Simulation summary

- methyl-terminated amorphous SiO2 with residual OH (2.8 Si-CH3 and 1.4 OH per nm²), a model of SiOCH, 1-hexyne adsorbed, 1.45 nm² cell: r2SCAN+rVV10 (remark: one patch of a glass that a learned potential made; the slab may have a lower form) shortest distance from the molecule's C to the surface's H 2.15 Å, net Bader charge of the adsorbed molecule 0.05 e